We ran r2SCAN's harmonic phonons, and in part a learned potential's expansion of a structure that it relaxed and DFT didn't on Na<sub>3</sub>LaO<sub>3</sub> (Pm-3m, No. 221) and found that its ΔE<sub>g</sub>(ZPR) with r²SCAN phonons is -377 meV, its band gap renormalization at 300 K relative to the static lattice (r2SCAN phonons) is -403 meV and its dE_g/dT near 300 K (r2SCAN phonons) is -0.226 meV/K.